Calculated properties

crystal & space group & functional & result \\
\hline
cesium peroxide (Cs$_{2}$O$_{2}$) & Immm & r²SCAN+rVV10 shifted to the HSE06 gap & real part of the refractive index for E ∥ a at 589 nm 1.76; refractive index at 589 nm for light polarized along b 1.83; refractive index for 589 nm light polarised parallel to the c-axis 1.75 \\
yttrium tantalum oxide (YTa$_{3}$O$_{9}$) & P2$_{1}$/m & DFT-r2SCAN & average QTAIM charge of Y 2.31 e; average QTAIM charge of Ta 3.04 e; average QTAIM charge of O -1.27 e \\
sodium uranium tantalum oxide (Na$_{2}$UTaO$_{6}$) & P4mm & r²SCAN+U & ab-plane effective electron mass 2.6 m₀; m$_{e}$* along c 5.1 m₀ \\
Y2Zn3Ga2 & C2/m & DFT-r2SCAN & volume-normalized absorption cross section of a small nanosphere in water (400–700 nm) 14 μm²/μm³; volume-normalized absorption cross section of a small nanosphere in water (700–1350 nm) 6.1 μm²/μm³ \\
kapellasite (Cu$_{3}$ZnO$_{6}$H$_{6}$Cl$_{2}$) & - & r²SCAN+U+rVV10 & shortest O–H bond length 0.97 Å; shortest Cu–O bond length 1.97 Å; shortest Zn–O bond length 2.11 Å; shortest H–Cl bond length 2.29 Å \\
magnesium mercury telluride (MgHg$_{2}$Te$_{3}$) & Cmc2$_{1}$ & r²SCAN+rVV10 & ΔE(VB1–VB2) 0.00 eV \\
GaV$_{4}$AsN$_{2}$ & P-6m2 & DFT-r2SCAN & magnitude of the As quadrupole coupling constant 89.1 MHz; highest NQR transition frequency for As 44.6 MHz; electric field gradient (EFG) V$_{zz}$ at nitrogen nuclei 0.10 ×10²¹ V/m²; N-site field-gradient asymmetry parameter 0.00; magnitude of the N quadrupole coupling constant 0.048 MHz; highest NQR transition frequency for N 0.036 MHz \\
lanthanum oxyorthosilicate (La$_{2}$SiO$_{5}$) & C2/c & DFT-r2SCAN & n(La 5d) per atom summed over filled states 1.1; normalized first moment of the occupied La 5d projected density of states about the VBM -2.13 eV; n(La 4f) per atom summed over filled states 0.2; normalized first moment of the occupied La 4f projected density of states about the VBM -1.21 eV; n(Si 3p) per atom summed over filled states 0.9; normalized first moment of the occupied Si 3p projected density of states about the VBM -3.55 eV \\
AcFe$_{2}$RhO$_{8}$ & P2/m & r²SCAN with spin–orbit coupling & orbital magnetic moment of iron with spins along [3 0 −2] 0.024 Bohr magnetons; orbital magnetic moment of rhodium with spins along [3 0 −2] -0.017 Bohr magnetons; m$_{orb}$(Fe) for M ∥ b 0.021 Bohr magnetons; m$_{orb}$(Rh) for M ∥ b 0.049 Bohr magnetons \\
Ga$_{2}$HgSe$_{3}$S & P1 & r²SCAN+rVV10 & B/G 1.93; P-wave velocity V$_{P}$ 3.50 km s⁻¹; transverse wave speed c$_{T}$ 1.94 km s⁻¹; average acoustic velocity 2.16 km s⁻¹; T$_{Debye}$ 221 K; κ$_{min}$ 0.48 W m⁻¹ K⁻¹ \\
LaAgZn$_{11}$ intermetallic & C2/m & DFT-r2SCAN & average QTAIM charge of La 1.39 e; average QTAIM charge of Ag -0.53 e; average QTAIM charge of Zn -0.08 e \\
FeRhPd$_{2}$ intermetallic & P4mm & DFT-r2SCAN & mean atomic volume 14.2 A^3/atom \\
La$_{8}$Zr intermetallic & I4/mmm & DFT-r2SCAN & avg. Bader vol. (La) 34.7 Å^3; avg. Bader vol. (Zr) 37.1 Å^3 \\
ScNiSn intermetallic & P-62m & DFT-r2SCAN & modulus of rigidity 64.4 GPa; elastic modulus (E) 163 GPa; Poisson coefficient 0.26; density ρ 7.02 g cm⁻³; modulus of hydrostatic compression 114 GPa; universal anisotropic index 0.54 \\
silver lead scandium fluoride (AgPbScF$_{6}$) & P-31c & r²SCAN shifted to the HSE06 gap with spin–orbit coupling & E$_{onset}$ (direct absorption, α = 1/μm) 5.16 eV; calculated offset of the absorption onset above the band gap 0.33 eV; E$_{onset}$ (direct absorption, α = 10/μm) 5.45 eV; direct optical absorption coefficient α at λ = 589 nm 0.00 per μm; η$_{max}$ of an ideal 0.5 μm thick solar cell (direct transitions only) 0.0 % \\
SrMo3O6(PO4)2 & P21/m & r²SCAN+U & electron DOS mass m$_{de}$ 15 m₀; electron effective density of states (Nc) at 300 K 1.4e+21 per cm³; CB1–CB2 separation within the CBM spin channel 0.00 eV; absolute energy difference between the majority- and minority-spin conduction band edges 0.04 eV; m$_{h}$* 6.2 m₀; hole density-of-states effective mass 6.3 m₀ \\
Cu$_{2}$AgAu$_{2}$ intermetallic & P4/mbm & DFT-r2SCAN & ΔH$_{f}$ 0.00 eV atom⁻¹ \\
SnCrMgLaO$_{6}$ & Pc & r²SCAN+U & magnitude of the Mg quadrupole coupling constant 4.14 MHz; highest NQR transition frequency for Mg 1.20 MHz; electric field gradient (EFG) V$_{zz}$ at chromium nuclei 1.42 ×10²¹ V/m²; Cr-site field-gradient asymmetry parameter 0.37; magnitude of the Cr quadrupole coupling constant 5.17 MHz; highest NQR transition frequency for Cr 2.64 MHz \\
Ca$_{2}$CuTe$_{4}$O$_{10}$F$_{2}$ & P-1 & r²SCAN+U & n(Cu 3d) per atom summed over filled states 9.2; normalized first moment of the occupied Cu 3d projected density of states about the VBM -3.31 eV; n(Te 5s) per atom summed over filled states 1.3; normalized first moment of the occupied Te 5s projected density of states about the VBM -7.99 eV; n(Te 5p) per atom summed over filled states 1.9; normalized first moment of the occupied Te 5p projected density of states about the VBM -4.01 eV \\
C$_{24}$H$_{18}$Cl$_{2}$N$_{2}$PdS$_{2}$ & P-1 & r²SCAN+rVV10 shifted to the HSE06 gap & refractive index n at 27° from [100] (λ = 589 nm) 1.96; n at 589 nm along the indicatrix axis 20° from the crystallographic c axis 2.26; RI at 589 nm (vibration direction 26° from b) 4.18 \\
scandium gallium nitride (Sc$_{4}$GaN$_{3}$) & P6$_{3}$/mmc & DFT-r2SCAN & avg. Bader vol. (Sc) 9.6 Å^3; avg. Bader vol. (Ga) 27.0 Å^3; avg. Bader vol. (N) 14.3 Å^3 \\
gadolinium yttrium vanadium oxide (GdY$_{3}$V$_{4}$O$_{16}$) & C222 & DFT-r2SCAN & valence band edge splitting ΔE$_{v}$ between spin channels 0.00 eV; energy separation between the spin-up and spin-down conduction band minima 0.03 eV \\
C10H12CoNO7P & P-1, #2 & r²SCAN+rVV10 & shortest Co–O bond length 2.06 Å \\
ordered Cs$_{0.5}$Li$_{0.5}$NpTe$_2$ & Cmcm & r²SCAN+rVV10 & shortest Li–Te bond length 2.70 Å; shortest Np–Te bond length 3.14 Å; shortest Cs–Te bond length 3.69 Å \\